Simulation summary

formula  space group  system  theory  remark  result
Cr3Co  Pm-3n  -  optB88-vdW  doubtful: it includes the strain energy of another functional's geometry  formation energy 0.1 eV per atom
intermetallic LaPbBi$_2$  P4/mmm  -  HSE06  -  volume 31 Å³ per atom
barium zirconium oxide Ba$_4$Zr$_3$O$_{10}$  I4/mmm  -  PBEsol  -  formation energy -3.3 eV per atom
Ar  R-3m  -  r²SCAN+D3(BJ)-ATM  -  energy relative to the fcc structure -0.01 meV/atom
gadolinium silver aluminum germanide GdAgAl$_4$Ge$_2$  R$\bar{3}$m  -  r2SCAN  -  magnetic moment 0.9 μB per atom
BaCu2Se2  Pnma  -1.2% biaxial strain in the (001) plane  r2SCAN  -  electron effective mass 0.22 electron masses
Co$_3$Ni$_3$GeSi$_5$  Pmm2  biaxial ε$_∥$ = -1%, (001) plane  PBEsol+DMFT  -  largest lasting moment of a d shell in the paramagnet 0.296 μB; largest instantaneous moment of a d shell 1.352 μB; mass enhancement of the quasiparticles 1.547
V3Mn2Al  P4/mmm  -  PBEsol  -  volume 12 Å³ per atom
strontium gold zinc antimonide Sr$_2$AuZn$_2$Sb$_3$  P6$_3$/mmc  at p = 0.5 GPa  PET-OMat-S (machine-learned potential)  -  volume 28 Å³ per atom
intermetallic ScHfIrCo  F$\bar{4}$3m  biaxial ε$_∥$ = +2%, (110) plane  HSE06  -  calculated band gap 0.0 eV
titanium silicide Ti$_5$Si  R32  at p = 5 GPa  PBEsol  -  density of states within about 0.2 eV of the Fermi level 0.922 states/eV per atom
Ag12In3Sn  P4/mmm  -  BLYP  doubtful: it includes the strain energy of another functional's geometry  formation energy 0.1 eV per atom
intermetallic Co$_2$Pd$_2$Cu  I4mm  -  AM05  -  density of states within about 0.2 eV of the Fermi level 0.831 states/eV per atom; spin polarisation near the Fermi level -53.90 %; largest spin moment on one atom 1.773 μB
C$_6$H$_8$N$_{10}$O$_{10}$  P$\bar{1}$  at p = 1.5 GPa  r²SCAN+D3(BJ)  doubtful  hole mass (harmonic mean over directions) 2.479 m_e
CoCu4Al7  Cmm2  -  EAM (force field)  without LO-TO splitting  highest zone-center phonon 317 cm⁻¹
Sn$_3$Si$_3$N$_8$  R3  -  PET-OMat-S (machine-learned potential)  -  formation energy -0.3 eV per atom